Calculated properties

polar Pca2₁ HfO₂ containing La on 6.25% of cation sites together with compensating O-site vacancies on 1.56% of O sites (-1% biaxially strained (001) film, disorder represented by a single Hf₃₀La₂O₆₃ SQS, concerted polarization flip, polar and spacer layers exchanging roles) was studied in HSE06 on r²SCAN+rVV10 geometries (remark: not checked against measurements), where its switching barrier E_b equals 69.9 meV per formula unit.
Substitutional Bi on the Te site (Bi_{Te}) in paratellurite (tellurium(IV) oxide) was studied in r²SCAN (remark: this charge state isn't settled), where its nearest-neighbour Bi–O distance, charge state +3 equals 2.18 Å and its Bi off-site displacement, q = +3 equals 0.60 Å.
The F-vacancy pair (Fᵢ–V_{Cu}) in Al1 Cu1 [C2/m] (Cu vacancy on Wyckoff 4i, NN Al at 2.38 Å, β = 125°) was studied in RPBE + defect scattering theory (remark: not checked against measurements), where its isotropic average of the dilute-limit defect resistivity per at.% equals 15.0 μΩ cm per at.%.
Within r²SCAN, a Ga atom (bonded to 5 O at 1.89 to 2.13 Å) in a-InGaZnO (In:Ga:Zn = 2:3:1) (pristine structure from quench run 5) (remark: such values missed their lab check; a learned potential made the glass) is found to have a quadrupole interaction constant C_Q of the ⁷¹Ga nucleus of 9.0 MHz and an EFG tensor asymmetry of 0.52.
the homogeneous gas reaction in which InF₃ and SiH₂Cl₂ swap ligands to yield InHF₂ and SiHCl₂F was studied in PBE0-D3(BJ)//ωB97X-D3(BJ) (remark: not checked against measurements), where its Δ‡H at 298 K (singlet PES, referenced to separated reactants) equals -13.0 kJ/mol.
Within PBEsol ΔSCF on HSE06 geometries, an O atom (bonded to 2 Si at 1.64 Å with an angle of 123°; 2.7 Å from the defect's centre; 3.6 Å into the amorphous SiO2 from the interface) at a Si dangling bond (backed by three O) with added OH (charge 0; 4.5 Å into the amorphous SiO2 from the interface) in a stack of film of SiO₂ on (110) Si₀.₇₅Ge₀.₂₅ fully strained to Si (remark: atoms' shifts narrowly missed their lab check; one small model of the interface) is found to have a defect-induced shift in the O 1s binding energy of the same atom of 0.36 eV, an O 1s initial-state shift referenced to the same atom without the defect of 0.43 eV and a contribution of final-state screening to the oxygen 1s XPS shift compared with the same atom without the defect of -0.07 eV.
an O vacancy with added F near the SiO₂/GaN(11̄00) interface (0.7 Å into the a-SiO₂ from interface 1) was studied in TASK (remark: one site in one model; the same calculation in HSE06 missed its lab check), where its Fermi level position above the GaN VBM where the stable charge state changes between +1 and -1 equals 2.99 eV.
The Ge-Hf pair (Ge_{Al}–Hf_{Al}) in α-aluminium oxide (charge +1, spin 1/2, about C3 symmetry, nucleus: Ge with 3 O at 1.83 Å, part of the defect and with the most spin) was studied in HSE06 (remark: this charge is never the stable one; the isotropic part lacks core polarization), where its ⁷³Ge principal hyperfine coupling constant of smallest magnitude equals -1083 MHz, its ⁷³Ge principal hyperfine coupling constant of intermediate magnitude equals -1083 MHz and its germanium-73 hyperfine interaction along the principal axis of strongest coupling equals -1122 MHz.
Within B3LYP-D4/C-PCM, Mo–O bond cleavage in MoO₂(OH)-OMoO₂OH (a cluster model of MoO₃) by F⁻ in aqueous solution (with 4 extra explicit water molecules and 1 M etchant, route where the new group first attaches to the metal) (remark: this method missed its lab check; the metal has fewer neighbors than in many solids, so may react far more easily than its film; the metal may hold too few waters; ωB97M-V's barriers on metals are below measured ones; forms with a further bridge, which can be much lower, were left out) is found to have a Gibbs free energy increase at 25 °C between the two points that define the ωB97M-V barrier of 33.2 kJ/mol.
Within PBEsol on HSE06 geometries, the Sn-Zr pair (Sn_{Si}–Zr_{Si}) in quartz (silicon(IV) oxide) [P3₂21] (charge +1, spin 1/2, about C1 symmetry, nucleus: O with 1 Si at 1.61 Å and 1 Zr at 1.89 Å, 2.55 Å from the atom with the most spin) is found to have an isotropic part of the ¹⁷O hyperfine tensor of -3.94 MHz, an electron–nuclear dipolar coupling constant T for ¹⁷O (A∥ = A_iso + 2T) of -10.5 MHz, an electric quadrupole interaction constant eQV_zz/h of O-17 of -2.28 MHz and an atomic spin population (Voronoi partitioning) of 0.064 electrons.
Within harmonic transition-state theory on rev-vdW-DF2, the reaction PF2O* → PFO* + F* on Co(0001) (remark: this method missed its lab check on barriers) is found to have a log10(k_f/s⁻¹) at 200 °C of 3.2, a log10(k_f/s⁻¹) at 300 °C of 5.0, a log10(k_f/s⁻¹) at 400 °C of 6.3 and a log₁₀(k_−1/s⁻¹), reverse step, per site with θ = 1 for each reacting adsorbate, T = 300 °C of 7.2.
The reaction B-N + HBr → B-Br + H-N of one molecule with one B-N bond in amorphous sp²-BN (for one representative 1.46 Å B–N bond, attacked B coordinated by 3 N, leaving N by 3 B, at 121° and 129° to the breaking bond) was studied in r²SCAN on r²SCAN+rVV10 geometries (remark: the same calculation in r2SCAN+rVV10 missed its lab check on reaction energies; the glass is a bond-switching model; the molecule splits at another bond first; the attacked bond doesn't fully break), where its reaction energy relative to the gas-phase molecule and the pristine glass (negative = exothermic) equals 0.66 eV.
Within HSE06 on r²SCAN geometries, a Zn atom (bonded to 4 O; to 5 O without the defect; 2.57 Å from the defect) at an O vacancy (charge 0; the missing O was bonded to 2 In and 2 Zn; nearest metals Zn at 1.6 Å, In at 1.9 Å, In at 2.4 Å, Zn at 2.6 Å and Ga at 3.3 Å) in amorphous In-Ga-Zn oxide (In:Ga:Zn = 1:1:2) (remark: such values missed their lab check; a learned potential made the glass) is found to have a C_Q(⁶⁷Zn) of 18.2 MHz.
Within PBEsol, the band of the umbrella of GeH3 bonded to Ge (one mode per cell) at the reacting site after the step Ge2H6(g) → Ge2H5* + H* (at the two atoms of one dimer (bare Si and bare Si)) on Si (001) (2×1 phase, H-capped elsewhere) (supercell cross-section 2.4 nm²) (remark: the product may have lower forms) is found to have an ω_harm of 746 cm⁻¹.
Within r²SCAN on HSE06 geometries, substitutional S on the O site (S_{O}) in alpha-quartz germanium oxide (charge +1, spin 1/2, about C1 symmetry, nucleus: O with 2 Ge at 1.75 to 1.76 Å, 2.94 Å from the atom with the most spin) (remark: a lower, rearranged state exists; in a test radical the isotropic part was over 25% off the all-electron value) is found to have an isotropic part of the ¹⁷O hyperfine tensor of -25.9 MHz and an electron–nuclear dipolar coupling constant T for ¹⁷O (A∥ = A_iso + 2T) of -7.61 MHz.
thermal ALD of Mo on Mo(110) from MoO2Br2, then CH3CH2I, then H2 (doses: 10 Pa for 2 s then 100 Pa for 10 s then 100 Pa for 10 s, with 5 s purges) was studied in a mean-field microkinetic model on rev-vdW-DF2 (worse than guessing on published processes) (remark: this model missed its lab check; saturation is unsure, as dense layers rebuild the surface; no growth of Mo, with solid MoO2 favoured; that may be false, as this functional puts deposition too far uphill), where its net Mo loading per cycle at T = 300 °C equals 0.00 atoms/nm².